DFT results

We ran DFT-r2SCAN on TaTiRu₂ (space group P4/mmm) (+3% [110]/[001] shear strain) (remark: doubtful) and found that its D(E) averaged from about 0.2 eV below to about 0.2 eV above E_F is 0.792 states/eV per atom.
We ran RPBE on AgAu₂Pt (space group F4̄3m) (lattice fixed to that of AgAu₂In) and found that its D(E) averaged from about 0.2 eV below to about 0.2 eV above E_F is 0.353 states/eV per atom and its Fermi-surface average of v_F is 8.202 10⁵ m/s.
We ran DFT-r2SCAN on W₃TaSi₅ (space group Cm) and found that its D(E) averaged from about 0.2 eV below to about 0.2 eV above E_F is 0.347 states/eV per atom.
When Hf2TiCN2 (space group Imm2) (+1.5% biaxial strain in the (001) plane) is calculated with LAK, the D(E) averaged from about 0.2 eV below to about 0.2 eV above E_F is 0.312 states/eV per atom.
We ran DFT-PBEsol on Ni₂Cu (space group I4/mmm) (ε_biax = -1% in the (001) plane) and found that its D(E) averaged from about 0.2 eV below to about 0.2 eV above E_F is 1.377 states/eV per atom, its Fermi-surface average of v_F is 2.294 10⁵ m/s, its degree of spin polarisation around E_F is -68.84 %, its maximum local spin moment is 0.464 Bohr magnetons, its strain energy E_s is 1.565 meV per atom and its ⟨σ_∥⟩ (tension positive) is -2.347 GPa.
When NbP (space group P6₃/mmc) (initial structure: wurtzite) is calculated with DFT-r2SCAN, the D(E) averaged from about 0.2 eV below to about 0.2 eV above E_F is 0.485 states/eV per atom and the Fermi-surface average of v_F is 4.528 10⁵ m/s.
We ran DFT (LDA) on HfTiPtSe₆ (space group P3m1) (ε_biax = +4.5% in the (0001) plane) (remark: doubtful) and found that its D(E) averaged from about 0.2 eV below to about 0.2 eV above E_F is 0.312 states/eV per atom.
When CoCuAl5 (space group Cm) (+1.2% uniaxial strain along [010]) is calculated with DFT-r2SCAN, the D(E) averaged from about 0.2 eV below to about 0.2 eV above E_F is 0.327 states/eV per atom, the strain energy E_s is 1.368 meV per atom and the applied uniaxial stress (σ > 0 for tension) is 2.645 GPa.
We ran RPBE on Ni₃Cu₃Sn₂ (space group Pm) and found that its D(E) averaged from about 0.2 eV below to about 0.2 eV above E_F is 0.513 states/eV per atom.
We ran DFT-r2SCAN on Ba2BiTaO6 (space group P4/mmm) (at 2.5 GPa) and found that its D(E) averaged from about 0.2 eV below to about 0.2 eV above E_F is 0.095 states/eV per atom.
When VNbSiN (space group R3m) (under 1.5 GPa) is calculated with SCAN, the D(E) averaged from about 0.2 eV below to about 0.2 eV above E_F is 0.910 states/eV per atom and the Fermi-surface average of v_F is 2.990 10⁵ m/s.
We ran PBEsol+D3(BJ) on La2NP (space group R-3m) (remark: doubtful) and found that its D(E) averaged from about 0.2 eV below to about 0.2 eV above E_F is 0.125 states/eV per atom.
We ran WC on ordered Hf₀.₅Ti₀.₅N (space group Pmmn) (biaxially strained by +1.5% in the (001) plane, cell otherwise fixed) and found that its D(E) averaged from about 0.2 eV below to about 0.2 eV above E_F is 0.386 states/eV per atom.
We ran DFT-PBEsol on LaLuTi₂O₆ (space group I4̄2m) (lattice fixed to that of LaLuAl₂O₆) and found that its D(E) averaged from about 0.2 eV below to about 0.2 eV above E_F is 0.486 states/eV per atom.
When W₂MoCrC₄ (space group Pmm2) (ε_biax = -1.5% in the (001) plane) is calculated with DFT-PBE, the D(E) averaged from about 0.2 eV below to about 0.2 eV above E_F is 0.211 states/eV per atom.
When CsCl-type RuSi (space group Pm-3m) is calculated with DFT-PBEsol, the D(E) averaged from about 0.2 eV below to about 0.2 eV above E_F is 0.116 states/eV per atom, the VRH shear modulus G is 120.5 GPa, the Young's modulus E in the Hill approximation is 316.1 GPa, the C11 is 540.1 GPa, the C12 is 148.3 GPa and the C44 is 86.17 GPa.